Calculated properties

compound, space group, case, theory, remark, result
Na2MgAlF7, Imma, "neutral V_Na (4-fold site), 44-atom cell", DFT-PBEsol, -, total magnetic moment per cell 1 μ_B; max. atomic spin moment m_s 0.087 μ_B
Mg2Zn3Se2Te3, Cm, "In_Zn (site 1 of 3), 1 in 9", HISS, doubtful, total magnetic moment per cell 0.500 μ_B; max. atomic spin moment m_s 0.144 μ_B
TaCl3Br, Immm, "neutral Cl vacancy (1-fold site), 30-atom cell", rVV10, -, total magnetic moment per cell 1 μ_B; max. atomic spin moment m_s 0.241 μ_B
In2Al3As5, Cm, "neutral Al_As (site 3 of 5), 30-atom cell", DFT-HSE06, doubtful, total magnetic moment per cell 2 μ_B
CsMgH3, R-3m, "Na_Mg (site 1 of 2), 8.33% Na", SOGGA11, doubtful, total magnetic moment per cell 0.193 μ_B; max. atomic spin moment m_s 0.004 μ_B
MnBr2, P63mc, "neutral V_Mn, 24-atom cell", DFT (LDA), -, total magnetic moment per cell 33 μ_B; max. atomic spin moment m_s 4.485 μ_B
cotunnite-type CaF2, -, "Ce_Ca, 1 in 8", PBEsol+U+SOC, doubtful, total magnetic moment per cell 1.893 μ_B; max. atomic spin moment m_s 1.450 μ_B; max. abs. orbital moment on a single atom 0.627 μ_B
Mg2VI6, P-31m, "neutral v_I, 27-atom cell", rVV10, -, total magnetic moment per cell 10 μ_B; max. atomic spin moment m_s 3.034 μ_B
MgCN2, R-3m, "Pd_Mg, 1 in 16", DFT-PBEsol, -, total magnetic moment per cell 2 μ_B; max. atomic spin moment m_s 1.016 μ_B
PdSe2O5, C2/c, "Cu_Pd, 1 in 4", rVV10, -, total magnetic moment per cell 1 μ_B; max. atomic spin moment m_s 0.584 μ_B
Cd3SSe2, P31m, "As substituting for Se (site 2 of 2), 1 in 12", MS-B86bl, doubtful, total magnetic moment per cell 0.248 μ_B; max. atomic spin moment m_s 0.052 μ_B
Al4CO4, Cmc21, "Pd_Al (site 2 of 3), 1 in 24", WC, -, total magnetic moment per cell 1 μ_B; max. atomic spin moment m_s 0.516 μ_B